Computed values

r2SCAN gives the F–Be complex (F<sub>i</sub>–Be<sub>Ga</sub>) in wurtzite gallium nitride (charge -1, Cs symmetry, local vibrational mode: the 7th highest of 7, in a phonon gap) a mode kinetic energy fraction on the defect Be of 0.22, a mode kinetic energy fraction on N at 1.80 Å from the defect's Be of 0.17, a mode kinetic energy fraction on N at 1.81 Å from the defect's Be of 0.17, a mode kinetic energy fraction on N at 1.79 Å from the defect's Be of 0.14, a mode kinetic energy fraction on N at 2.07 Å from the defect's F of 0.09 and a kinetic energy fraction of the mode localized on a Ga neighbor at 2.51 Å from the defect F of 0.04. r2SCAN predicts that N on O's site next to N on O's site in hexagonal La2O3 in P-3m1 (charge +3, at a 4-fold site of O, C2h symmetry, local vibrational mode: the only one, mainly a stretch of N-N) has a fractional contribution of one of the defect's two nitrogen atoms to the kinetic energy of the mode of 0.50, a modal KE fraction on the other defect N of 0.50 and an angle between the c axis and the displacement of the other of the two N atoms in the defect of 58 °.